Computed values

1. pyrochlore gadolinium hafnate: DFT-r2SCAN density 8.91 g/cm³, energy above competing phases -2 meV/atom, cohesive energy 7.51 eV/atom